{"formula": "amorphous InGaZnO4", "case": "O atom (neighbours Zn at 1.89 Å (which has 4 O), Zn at 2.03 Å (4 O), Zn at 2.04 Å (3 O), In at 2.45 Å (6 O); 2.59 Å from the defect) at an O vacancy (charge 0; the missing O was bonded to 1 In and 3 Zn; nearest metals Zn at 1.6 Å, Zn at 1.8 Å, In at 1.9 Å, Zn at 2.5 Å and Ga at 3.3 Å), 1 eV broadening, energy scale calibrated to ZnO's measured peak", "xc": "r2SCAN with a full core hole", "remark": "not checked against measurements; a learned potential made the glass", "O K-edge σ_abs at peak 1 of 2 [Mb]": 1.02, "maximum cross-section σ_max of O K-edge absorption peak 2 of 2 [Mb]": 0.75}